Simulation summary

With DFT (r2SCAN), we obtain for Cd6Ni (R-3m) (in the NiAg6 lattice) a density of states within about 0.2 eV of the Fermi level of 0.208 states/eV per atom.
Calculations on IrNiAg2Al6 (Amm2) with HISS yield a density of states within about 0.2 eV of the Fermi level of 0.182 states/eV per atom.
With DFT (LDA), we obtain for CuNi2Ru3 (P3m1) a density of states within about 0.2 eV of the Fermi level of 1.069 states/eV per atom.
With WC, we obtain for L12 PtFe3 (Pm-3m) (up-up-down spin configuration) a density of states within about 0.2 eV of the Fermi level of 1.558 states/eV per atom, a mean Fermi velocity of 2.018 10⁵ m/s, a spin polarisation near the Fermi level of 35.80 %, a largest spin moment on one atom of 2.457 μB and an energy relative to the parallel start of 111.5 meV per Fe atom. Experimentally, PtFe3 (Cu3Au type, Pm-3m) has an ordered moment of 2.7 μB (for Fe, 4.2 K, atomically ordered).
Calculations on CoPt3Ge4 (Pm) with DFT (r2SCAN) yield a density of states within about 0.2 eV of the Fermi level of 0.319 states/eV per atom, a shear modulus (Hill average) of 71.27 GPa, a Young's modulus (Hill average) of 187.0 GPa, a Poisson's ratio (Hill average) of 0.312, a longitudinal speed of sound in a polycrystal of 4.558 km/s and a transverse speed of sound in a polycrystal of 2.384 km/s.
With r2SCAN+rVV10, we obtain for an atomically thin sheet of SnWSeS3 a density of states within about 0.2 eV of the Fermi level of 0.262 states/eV per atom.
Calculations on Mg2CuO2Cl2 (I4/mmm) with LAK yield a density of states within about 0.2 eV of the Fermi level of 0.119 states/eV per atom.
With hybrid DFT (HSE06), we obtain for AlCd4Hf5 (P4/mmm) (biaxially strained by +1.5% in the (001) plane) a density of states within about 0.2 eV of the Fermi level of 0.735 states/eV per atom and a mean in-plane stress, positive in tension of 0.909 GPa.
Calculations on Zn2RuTi3 (P4/mmm) with DFT (r2SCAN) yield a density of states within about 0.2 eV of the Fermi level of 0.403 states/eV per atom.
With DFT-PBEsol, we obtain for Ti5C4N (Immm) (biaxially strained by +1.5% in the (010) plane) a density of states within about 0.2 eV of the Fermi level of 0.209 states/eV per atom, an energy relative to the unstrained cell of 8.319 meV/atom and a mean in-plane stress, positive in tension of 8.939 GPa.
With r2SCAN-L, we obtain for A15 SnNb3 a density of states within about 0.2 eV of the Fermi level of 1.503 states/eV per atom.
Calculations on Ba2DyBiO6 (Fm-3m) (at 4 GPa) with PBEsol+SOC yield a density of states within about 0.2 eV of the Fermi level of 0.368 states/eV per atom, a largest spin moment on one atom of 4.809 μB and a largest orbital moment on one atom, in size of 2.150 μB.
Calculations on ZnTiSc2N (P4/mmm) (-4.5% uniaxial deformation along [001]) with r2SCAN+rVV10 yield a density of states within about 0.2 eV of the Fermi level of 0.571 states/eV per atom.
Calculations on W2Si3C5 (Imm2) (+3% uniaxial strain along [010]) with mBEEF (remark: doubtful: the cells may differ in a second way, such as a distortion that only some of them made, so their differences needn't come from the stated change) yield a density of states within about 0.2 eV of the Fermi level of 0.409 states/eV per atom.
With hybrid DFT (HSE06), we obtain for Rh2Pd2SbAs (P4mm) a density of states within about 0.2 eV of the Fermi level of 0.123 states/eV per atom.
Calculations on Co3Ge2 (R-3m) with v2-sregTM yield a density of states within about 0.2 eV of the Fermi level of 0.740 states/eV per atom, a spin polarisation near the Fermi level of -43.04 % and a largest spin moment on one atom of 0.485 μB.
With vdW-DF-C09, we obtain for YRu3AlSb (P-6m2) (remark: doubtful) a density of states within about 0.2 eV of the Fermi level of 0.980 states/eV per atom.
Calculations on Au3Co3Mn2 (Pmmm) (in the Mn2Pd3Au3 lattice) with SOGGA11 yield a density of states within about 0.2 eV of the Fermi level of 1.160 states/eV per atom, a spin polarisation near the Fermi level of -67.06 % and a largest spin moment on one atom of 3.727 μB.
Calculations on Al2PtIrMg4 (P-6m2) (external pressure of 6 GPa) with WC yield a density of states within about 0.2 eV of the Fermi level of 0.443 states/eV per atom.
Calculations on NiBiO3 (Pm-3m) with WC yield a density of states within about 0.2 eV of the Fermi level of 0.339 states/eV per atom and an energy relative to the R-3c structure of 81.39 meV/atom.
With AM05, we obtain for CrMoV2N4 (P-6m2) (in the Ta2MoCrN4 lattice) a density of states within about 0.2 eV of the Fermi level of 0.592 states/eV per atom.
With hybrid DFT (HSE06), we obtain for AlPtWRu (F-43m) a density of states within about 0.2 eV of the Fermi level of 0.739 states/eV per atom and a mean Fermi velocity of 3.206 10⁵ m/s.
With DFT (r2SCAN), we obtain for MoTaN (P4/nmm) (external pressure of 1.5 GPa) a density of states within about 0.2 eV of the Fermi level of 0.256 states/eV per atom.
Calculations on RuPtP (F-43m) (+0.5% biaxial strain in the (110) plane) with MGGAC yield a density of states within about 0.2 eV of the Fermi level of 0.326 states/eV per atom and a mean Fermi velocity of 8.788 10⁵ m/s.
With r2SCAN-L, we obtain for Mo5NbTa4 (P4/mmm) a density of states within about 0.2 eV of the Fermi level of 0.687 states/eV per atom.
Calculations on Ga2Cu3Pt3 (Pmmm) with hybrid DFT (HSE06) yield a density of states within about 0.2 eV of the Fermi level of 0.177 states/eV per atom, a shear modulus (Hill average) of 69.63 GPa, a Young's modulus (Hill average) of 185.1 GPa, a Poisson's ratio (Hill average) of 0.329, a longitudinal speed of sound in a polycrystal of 4.448 km/s and a transverse speed of sound in a polycrystal of 2.244 km/s.
Calculations on Au3Pt4Cr (I4/mmm) (in the CrPt4Cu3 lattice) with DFT (r2SCAN) yield a density of states within about 0.2 eV of the Fermi level of 0.511 states/eV per atom, a spin polarisation near the Fermi level of 31.80 % and a largest spin moment on one atom of 2.901 μB.
Calculations on Co3PtNb2 (R-3m) (+2% strain along [1-100], no Poisson relaxation) with MS1 yield a density of states within about 0.2 eV of the Fermi level of 1.208 states/eV per atom.
With HSE12, we obtain for TaS2 (R-3m) a density of states within about 0.2 eV of the Fermi level of 0.384 states/eV per atom.
Calculations on TiTaRu2Al4 (P4mm) with optB86b-vdW yield a density of states within about 0.2 eV of the Fermi level of 0.702 states/eV per atom.
Calculations on TaNbPt (Fmmm) with DFT (r2SCAN) yield a density of states within about 0.2 eV of the Fermi level of 0.759 states/eV per atom.
With TM, we obtain for NiCo2Ge3 (P4/mmm) a density of states within about 0.2 eV of the Fermi level of 0.483 states/eV per atom, a spin polarisation near the Fermi level of -22.79 % and a largest spin moment on one atom of 0.814 μB.